Calculated properties

ζ-Fe2N-type W₂C, -2.4% equibiaxial strain in (001) by MACE-MPA-0 (machine-learned potential) => energy difference ΔE with respect to the unstrained lattice 25.59 meV/atom, average in-plane stress (σ_xx + σ_yy)/2 (tensile > 0) -13.87 GPa
MgZnTe2 (space group P3m1), +0.8% biaxial strain in the (0001) plane by PBE+D3(BJ) => energy difference ΔE with respect to the unstrained lattice 0.689 meV/atom, average in-plane stress (σ_xx + σ_yy)/2 (tensile > 0) 0.657 GPa
RbCaBr2I (space group Pmma), +2.4% uniaxial strain along [001], other dimensions held by GGA-PBE => energy difference ΔE with respect to the unstrained lattice 1.868 meV/atom, uniaxial stress σ (positive in tension) 0.637 GPa
SnGeO₄ (space group Cmmm, no. 65), +2.25% [100]/[001] shear strain by MACE-MPA-0 (machine-learned potential) => energy difference ΔE with respect to the unstrained lattice 2.402 meV/atom, shearing stress 3.080 GPa